Simulation summary

Calculations on monoclinic Ga2Si2O7 [C2/m] with PBEsol yield a hole mass (harmonic mean over directions) of 1.537 m_e, a shear modulus (Hill average) of 60.71 GPa, a Young's modulus (Hill average) of 164.2 GPa, a Poisson's ratio (Hill average) of 0.352 and a longitudinal speed of sound in a polycrystal of 7.726 km/s.
With TASK, we obtain for trigonal ordered Pb2SnS0.5Te2.5 [P3m1] a hole mass (harmonic mean over directions) of 0.113 m_e.
Calculations on cubic Cs3YF6 [Fm-3m] with HSE06 (remark: doubtful) yield a hole mass (harmonic mean over directions) of 1.247 m_e.
With HSE06+D3, we obtain for C6H6AlIO2 [P-1] (remark: doubtful) a hole mass (harmonic mean over directions) of 3.841 m_e.
With PBEsol, we obtain for monoclinic Al2Ti2O7 [C2/c] (uniaxial strain ε = +0.75% along [001]) (remark: doubtful) a hole mass (harmonic mean over directions) of 2.560 m_e.
Calculations on tetragonal ordered Sr0.5Ca0.5F2 [P4/mmm] (biaxial ε_∥ = -1%, (001) plane) with PBEsol (remark: doubtful) yield a hole mass (harmonic mean over directions) of 2.256 m_e.
With r2SCAN, we obtain for tetragonal PbIn2Te4 [I422] (lattice fixed to that of BaIn2Te4) a hole mass (harmonic mean over directions) of 0.383 m_e.
With MS1, we obtain for Ba3Hf2S7 [I4/mmm] (+3.6% shear strain between [110] and [001]) a hole mass (harmonic mean over directions) of 0.833 m_e.
Calculations on KAlO2 [Pbca] (+1.6% biaxial strain in the (001) plane) with LDA (remark: doubtful) yield a hole mass (harmonic mean over directions) of 3.616 m_e.
Calculations on Ga3BP4 [I-42m] (I-42m order) with PBEsol yield a hole mass (harmonic mean over directions) of 0.251 m_e and an energy relative to the P-4m2 order of -56.86 meV/atom.
Calculations on triclinic C10H15N3O8 [P1] with LDA (remark: doubtful) yield a hole mass (harmonic mean over directions) of 3.247 m_e.
With LDA+SOC, we obtain for CSe2 [P42/mnm] (remark: doubtful) a hole mass (harmonic mean over directions) of 1.183 m_e.
With vdW-DF-cx, we obtain for tetragonal Sr2NiH4 [I4/mmm] (remark: doubtful: the gap is so narrow that the bands may be inverted) a hole mass (harmonic mean over directions) of 0.356 m_e.
Calculations on monoclinic SrMgO4 [C2] with AM05 yield a hole mass (harmonic mean over directions) of 1.911 m_e.
Calculations on monoclinic ordered Ga0.5Al0.375In0.125As0.75Sb0.25 [Cm] (uniaxial strain ε = +2.4% along [100]) with r2SCAN yield a hole mass (harmonic mean over directions) of 0.157 m_e, an energy relative to the unstrained cell of 4.511 meV/atom and a uniaxial stress, positive in tension of 2.452 GPa.
Calculations on SrTiN2O8 [C2/c] (-1.2% biaxial strain in the (100) plane) with PBEsol yield a hole mass (harmonic mean over directions) of 1.477 m_e, an energy relative to the unstrained cell of 2.146 meV/atom and a mean in-plane stress, positive in tension of -2.125 GPa.
With r2SCAN, we obtain for cubic SrGeBr6 [Fm-3m] (remark: doubtful) a hole mass (harmonic mean over directions) of 1.656 m_e.
With HLE17, we obtain for CFN [Pmmn] (remark: doubtful) a hole mass (harmonic mean over directions) of 3.397 m_e.
With TASK, we obtain for orthorhombic C6H2F2N2O [P2_12_12_1] (remark: doubtful) a hole mass (harmonic mean over directions) of 8.426 m_e.
Calculations on half-Heusler TiNiGe (uniaxial strain ε = +0.8% along [111]) with HLE16 yield a hole mass (harmonic mean over directions) of 1.089 m_e.
Calculations on tetragonal RuIn3 [P4_2/mnm] with rSCAN yield a hole mass (harmonic mean over directions) of 0.310 m_e.
Calculations on RbCuSe [P63/mmc] with TASK yield a hole mass (harmonic mean over directions) of 0.318 m_e.
Calculations on orthorhombic diphosphorus trisulfide [Pnma] with r2SCAN+D3(BJ) yield a hole mass (harmonic mean over directions) of 0.653 m_e and a median energy of the optical transitions of 3.601 eV.
Calculations on CsPbSiO3F [P-6m2] with PBEsol yield a hole mass (harmonic mean over directions) of 0.751 m_e.